Calculated properties

DD-RSH-CAM gives substitutional Hf on the Mo site in 2H-MoSe$_{2}$ a distance from the Hf atom to its nearest neighbour, Se (charge 0) of 2.60 Å, a displacement of the Hf atom from the lattice site (charge 0) of 0.02 Å, a distance from the Hf atom to its nearest neighbour, Se (charge -1) of 2.60 Å, a displacement of the Hf atom from the lattice site (charge -1) of 0.02 Å, a distance from the Hf atom to its nearest neighbour, Se (charge -2) of 2.60 Å and a displacement of the Hf atom from the lattice site (charge -2) of 0.00 Å.
r2SCAN+rVV10 gives substitutional Hf on the As site in As$_{2}$Se$_{3}$ (#12) (4i site, CN = 6 (Se), mean d = 2.68 Å) a distance from the Hf atom to its nearest neighbour, Se (charge +1) of 2.61 Å, a displacement of the Hf atom from the lattice site (charge +1) of 0.12 Å, a distance from the Hf atom to its nearest neighbour, Se (charge -1) of 2.57 Å and a displacement of the Hf atom from the lattice site (charge -1) of 0.12 Å.
HSE gives Hf on Zn's site in zinc-blende ZnSe (F-43m) a distance from the Hf atom to its nearest neighbour, Se (charge +2) of 2.52 Å, a displacement of the Hf atom from the lattice site (charge +2) of 0.07 Å, a distance from the Hf atom to its nearest neighbour, Se (charge +1) of 2.56 Å and a displacement of the Hf atom from the lattice site (charge +1) of 0.03 Å.